Computed values

Within DFT-PBEsol, Li<sub>7</sub>Ga (space group P-1, No. 2) (remark: without LO-TO splitting) is found to have a highest optical phonon frequency at Γ of 378 cm-1.
Within DFT-PBEsol, Zr<sub>6</sub>MoCu (space group Pmmm, No. 47) (remark: without LO-TO splitting) is found to have a highest optical phonon frequency at Γ of 204 cm-1.
Within DFT-PBEsol, NaLiV<sub>2</sub>S<sub>4</sub> (space group P-3m1, No. 164) (remark: without LO-TO splitting) is found to have a highest optical phonon frequency at Γ of 461 cm-1.
Within MACE-MPA-0 (machine-learned potential), Ca5MnSe6 (space group C2/m) (remark: without LO-TO splitting) is found to have a highest optical phonon frequency at Γ of 241 cm-1.
CaNi<sub>2</sub>Sb<sub>2</sub> (space group I4/mmm, No. 139) was studied in DFT-r2SCAN (remark: without LO-TO splitting), where its highest optical phonon frequency at Γ equals 223 cm-1.
Within MACE-MPA-0 (machine-learned potential), NiCu<sub>4</sub>In<sub>3</sub> (space group P3m1, No. 156) (remark: doubtful: it relaxed to a cell whose proportions differ from the given one's by over 8%; without LO-TO splitting) is found to have a highest optical phonon frequency at Γ of 236 cm-1.
FeAu4Cu3 (space group Pmmm) was studied in DFT-PBEsol (remark: without LO-TO splitting), where its highest optical phonon frequency at Γ equals 222 cm-1.
CaAs2O4 (space group I4/mmm) was studied in DFT-PBEsol (remark: without LO-TO splitting), where its highest optical phonon frequency at Γ equals 841 cm-1.
Within PET-MAD-S 1.6 (machine-learned potential), Pb<sub>3</sub>SnSe<sub>2</sub>Te<sub>2</sub> (space group R3m, No. 160) (remark: without LO-TO splitting) is found to have a highest optical phonon frequency at Γ of 144 cm-1.
Mg<sub>3</sub>Ru<sub>2</sub>In<sub>2</sub> (space group R-3m, No. 166) was studied in DFT-PBEsol (remark: without LO-TO splitting), where its highest optical phonon frequency at Γ equals 297 cm-1.
Within PET-OMAD-S (machine-learned potential), Al<sub>2</sub>In<sub>6</sub>P<sub>2</sub>Sb<sub>5</sub>As (space group Cm, No. 8) (remark: without LO-TO splitting) is found to have a highest optical phonon frequency at Γ of 313 cm-1.
Within DFT-PBEsol, Li<sub>2</sub>CdTl (space group F-43m, No. 216) (remark: without LO-TO splitting) is found to have a highest optical phonon frequency at Γ of 302 cm-1.